DFT results

SrCaSi [Pnma], start: r²SCAN by GW (G₀W₀@r²SCAN) => theoretical Eg 1.0 eV